{"formula": "HgIn₂As₂Br₂", "sg": "C2", "xc": "PBE", "shortest distance from Br to its first shell of neighbours [Å]": 2.717, "longest distance from Br to its first shell of neighbours [Å]": 2.873}
{"formula": "ZnN₄H₈Br₂", "sg": "C2/m", "xc": "r2SCAN", "shortest distance from Br to its first shell of neighbours [Å]": 2.526, "longest distance from Br to its first shell of neighbours [Å]": 2.526}
{"formula": "CuAsBr₄", "sg": "C2/m", "xc": "PBE+D3(BJ)", "shortest distance from Br to its first shell of neighbours [Å]": 2.598, "longest distance from Br to its first shell of neighbours [Å]": 2.833}